Calculated properties

Within PBEsol ΔSCF on r²SCAN+rVV10 geometries, a surface Si atom (bonded to 3 Si, and to S of the adsorbate; 2.8 Å below the adsorbate-free surface's top heavy atom; one of 2 alike) beside reacted SF4 (split into F2S (on Si) and 2 × F (on Si)) on hydrogen-passivated Si(100)-2×1 surface with a single H on every dimer atom (coverage 0.85 per nm²) (remark: its lab check passed, but had no case like this; other products may be lower) is found to have a Si 2p3/2 BE (vs. E_vac of the adsorbate-free surface, one-point calibration to experiment) of 104.57 eV and a silicon 2p3/2 core-electron binding energy shift (ΔCEBE) from the same level in the substrate of 0.58 eV.
Within r²SCAN ΔSCF on r²SCAN+rVV10 geometries, a surface Si atom (bonded to 4 O; 4.9 Å below the surface's top heavy atom; one of 4 alike) of (101) surface of α-cristobalite SiO₂ bearing 2.4 trimethylsiloxy and 2.4 OH groups per square nanometer (remark: its lab check passed, but had no case like this; one of several forms of this termination) is found to have a Si 2p3/2 BE (vs. E_vac, one-point calibration to experiment) of 107.86 eV, a silicon 2p3/2 core-electron binding energy shift (ΔCEBE) from the same level in the substrate of 0.02 eV, a Si 2p3/2 XPS shift due to initial-state effects, measured from the substrate's own peak of -0.11 eV and a relaxation contribution to the Si 2p3/2 chemical shift with respect to the substrate peak of 0.13 eV.